rev-vdW-DF2 predicts that monoclinic Sb4S3Te3 (Cm) (remark: doubtful: it includes the strain energy of another functional's geometry) has a formation energy of -0.19 eV per atom.

PBE predicts that a neutral Li interstitial in Si3GeO8 (C2) (24-atom cell) has a net spin moment of the cell of 0.999 μB and a largest spin moment on one atom of 0.274 μB.